Computed values

compound & symmetry & system & theory & remark & result & lab value \\
\hline
Ca$_{2}$TeI$_{2}$ & R$\bar{3}$m & - & rVV10 & - & theoretical band gap 2.45 eV & - \\
mercury(II) metavanadate (HgV$_{2}$O$_{6}$) & C2/m & - & MVS & - & theoretical direct gap E$_{g}$,dir 2.868 eV & - \\
WIrO$_{4}$ & I4$_{1}$md & - & SOGGA & - & N(E) within ~0.4 eV of E$_{F}$ 0.473 states/eV per atom; maximum atom-resolved spin moment 0.000 Bohr magnetons & - \\
Cd$_{2}$SSe & R3m & - & GGA-PBEsol & without LO-TO splitting & highest-frequency Γ mode without LO–TO splitting 263 1/cm & - \\
AuY$_{2}$LiO$_{2}$Te$_{2}$ & P$\bar{4}$m2 & - & HSE06 hybrid DFT & - & theoretical direct gap E$_{g}$,dir 2.057 eV & - \\
CuAl & Pmmm & on the lattice of PtAl & MS-PBEl & - & N(E) within ~0.2 eV of E$_{F}$ 0.361 states/eV per atom & - \\
Ag3PdAuSn & P1 & - & r2SCAN meta-GGA & doubtful & energy of mixing ΔE$_{mix}$ (reference states: Ag$_{4}$AuSn and Pd$_{4}$AuSn, both in space group C2) -26.98 meV atom⁻¹ & - \\
Au$_{5}$Pd$_{3}$Pt$_{4}$ & Cm & - & r2SCAN-L & - & N(E) within ~0.4 eV of E$_{F}$ 0.904 states/eV per atom & - \\
Mg$_{3}$BeSe$_{4}$ & R3m & - & HSE06 hybrid DFT & - & formation energy -1.22 eV per atom & - \\
InAlK$_{2}$Te$_{4}$ & I$\bar{4}$2m & - & HSE06 hybrid DFT & - & theoretical direct gap E$_{g}$,dir 2.265 eV; m$_{h}$* (harmonic average over directions) 0.625 m_0; G$_{VRH}$ 10.84 GPa; VRH Young's modulus 27.01 GPa; elastic stiffness constant C$_{11}$ 28.38 GPa; elastic stiffness constant C$_{12}$ 11.52 GPa & - \\
MoZn$_{3}$N$_{4}$ & I$\bar{4}$2m & - & HISS & - & elastic stiffness constant C$_{33}$ 229.8 GPa; elastic stiffness constant C$_{44}$ 98.10 GPa; ν$_{H}$ 0.309; polycrystalline longitudinal sound velocity 6.668 km s⁻¹; transverse elastic wave velocity in the polycrystal 3.505 km s⁻¹; θ$_{D}$^el 510.3 K & - \\
hafnium dioxide (HfO$_{2}$) & Pca2$_{1}$ & under +3.6% shear between [100] and [010] & GGA-PBEsol & - & theoretical band gap 4.31 eV & unstrained HfO2 (phase not stated): band gap = 5.5 eV \\